Simulation summary

Formula; Symmetry; Functional; Result
Ga23Ge2As12P11; No. 156; HSE06 hybrid DFT; "calculated Eg^SOC 0.38 eV; theoretical density 4.74 g/cm3; E_hull (compound itself excluded from the hull) 39 meV per atom"
InGa14SbO24; No. 1; r2SCANh; "calculated Eg^SOC 2.21 eV; theoretical density 6.02 g/cm3; E_hull (compound itself excluded from the hull) 52 meV per atom"
CaMg9Si10As20; No. 4; HSE06 hybrid DFT; calculated Eg^SOC 2.04 eV
copper indium aluminum oxide CuIn8Al7O24; No. 187; r2SCANh; "calculated Eg^SOC 1.42 eV; theoretical density 5.96 g/cm3; E_hull (compound itself excluded from the hull) 50 meV per atom"
Zr25O30SeS19; No. 79; HSE06 hybrid DFT; calculated Eg^SOC 1.79 eV
PbCu12Zn6Ge5S24; C2; r2SCANh; "calculated Eg^SOC 1.03 eV; theoretical density 4.57 g/cm3; E_hull (compound itself excluded from the hull) 18 meV per atom"
Ba23CuW7ReO48; No. 216; r2SCANh; "calculated Eg^SOC 1.17 eV; theoretical density 6.67 g/cm3; E_hull (compound itself excluded from the hull) 104 meV per atom"
Ba6Ca2ZnSe3O18; No. 164; HSE06 hybrid DFT; "calculated Eg^SOC 2.57 eV; theoretical density 6.20 g/cm3; E_hull (compound itself excluded from the hull) 47 meV per atom"